Simulation summary

monoclinic HfO2 in P21/c, Sn on Hf's site next to interstitial Cu, charge +2, spin 1/2, about C1 symmetry, nucleus: Sn with 7 O at 2.03 to 2.37 Å and 1 Cu at 2.53 Å, part of the defect, 2.53 Å from the atom with the most spin by PBEsol on HSE06 geometries -> net spin within the atom's Voronoi cell -0.002 electrons